Task: estimate the LAK on r2SCAN geometries result for an O atom (bonded to 3 In and 1 Ga; 3.50 Å from the defect) at interstitial H (charge +1; as a hydroxyl; nearest metals In at 2.8 Å, Ga at 2.9 Å, In at 2.9 Å, In at 3.1 Å and In at 3.1 Å) in amorphous In-Ga oxide (In:Ga = 3:1) (remark: such values missed their lab check; a learned potential made the glass; includes a lasting rearrangement of the glass).
Answer: ¹⁷O quadrupole coupling C_Q (eQV_zz/h) 2.24 MHz

Task: estimate the LAK on r2SCAN geometries result for an O atom (bonded to 2 In and 1 Zn; 3.14 Å from the defect) at an O vacancy (charge 0; the missing O was bonded to 2 In and 1 Zn; nearest metals Zn at 1.7 Å, In at 1.9 Å, In at 2.1 Å, In at 3.3 Å and Zn at 3.5 Å) in amorphous multicomponent oxide with In, Ga and Zn cations in a mole ratio of 2:1:3 (remark: such values missed their lab check; a learned potential made the glass; it may ionize in a larger cell).
Answer: ¹⁷O quadrupole coupling C_Q (eQV_zz/h) 4.06 MHz

Task: estimate the LAK on r2SCAN geometries result for an O atom (neighbours Zn at 1.95 Å (which has 4 O), Zn at 1.96 Å (3 O), Zn at 2.05 Å (3 O), In at 2.13 Å (5 O); 3.35 Å from the defect) at an O vacancy (charge 0; the missing O was bonded to 1 In and 2 Zn; nearest metals Zn at 1.6 Å, In at 1.8 Å, Zn at 2.1 Å, Zn at 3.8 Å and In at 4.0 Å) in a-InGaZnO4 at a low density of 5.24 g/cm³ (remark: such values missed their lab check; a learned potential made the glass).
Answer: ¹⁷O quadrupole coupling C_Q (eQV_zz/h) -1.61 MHz and quadrupole asymmetry parameter η 0.38

Q: What does LAK on r2SCAN geometries give for an O atom (bonded to 1 In and 2 Ga at 1.84 to 2.23 Å) in In-Ga-O in the amorphous phase (In:Ga at. ratio 1:1) (pristine, quenched model 3) (remark: such values missed their lab check; a learned potential made the glass)?
A: The ¹⁷O quadrupole coupling C_Q (eQV_zz/h) is 4.99 MHz.

Q: What does LAK on r2SCAN geometries give for an O atom (bonded to 2 Ga and 1 Zn; 3.65 Å from the defect) at interstitial H (charge -1; as H on metal; nearest metals Ga at 1.5 Å, Zn at 2.6 Å, Ga at 3.0 Å, Ga at 3.0 Å and Ga at 3.1 Å) in amorphous multicomponent oxide with In, Ga and Zn cations in a mole ratio of 1:3:2 (remark: such values missed their lab check; a learned potential made the glass; usually not the lowest form at this charge)?
A: The ¹⁷O quadrupole coupling C_Q (eQV_zz/h) is 4.09 MHz.

Q: What does HSE06 on r2SCAN geometries give for an O atom (bonded to 4 In at 2.17 to 2.24 Å) in amorphous In-Ga-Zn oxide (In:Ga:Zn = 2:1:1) (defect-free, quenched sample 3) (remark: such values missed their lab check; a learned potential made the glass)?
A: The ¹⁷O quadrupole coupling C_Q (eQV_zz/h) is 2.51 MHz.

Q: What does HSE06 on r2SCAN geometries give for an O atom (bonded to 1 In and 2 Ga; 3.38 Å from the defect) at interstitial H (charge -1; as H on metal; nearest metals In at 1.8 Å, Ga at 2.7 Å, In at 2.9 Å, Ga at 3.3 Å and Ga at 3.7 Å) in amorphous In-Ga-Zn oxide (In:Ga:Zn = 2:2:1) (remark: such values missed their lab check; a learned potential made the glass; usually not the lowest form at this charge; includes a lasting rearrangement of the glass)?
A: The ¹⁷O quadrupole coupling C_Q (eQV_zz/h) is -5.11 MHz.

Task: estimate the LAK on r2SCAN geometries result for an O atom (bonded to 2 In and 1 Zn at 1.88 to 2.09 Å) in amorphous multicomponent oxide with In, Ga and Zn cations in a mole ratio of 3:1:1 (pristine, quenched model 2) (remark: such values missed their lab check; a learned potential made the glass).
Answer: ¹⁷O quadrupole coupling C_Q (eQV_zz/h) 5.05 MHz

Task: estimate the HSE06 on r2SCAN geometries result for an O atom (bonded to 1 In and 3 Zn; 3.42 Å from the defect) at an O vacancy (charge 0; the missing O was bonded to 1 In and 3 Zn; nearest metals Zn at 1.8 Å, Zn at 1.8 Å, Zn at 1.8 Å, In at 2.2 Å and Zn at 3.1 Å) in amorphous In-Zn oxide (In:Zn = 1:3) (remark: such values missed their lab check; a learned potential made the glass; includes a lasting rearrangement of the glass).
Answer: ¹⁷O quadrupole coupling C_Q (eQV_zz/h) 3.87 MHz

Task: estimate the r2SCAN with semicore states result for an O atom (bonded to 2 In and 1 Ga at 2.01 to 2.11 Å) in In-Ga-O in the amorphous phase (In:Ga at. ratio 1:2) (pristine, quenched model 1) (remark: such values missed their lab check; a learned potential made the glass).
Answer: ¹⁷O quadrupole coupling C_Q (eQV_zz/h) 5.14 MHz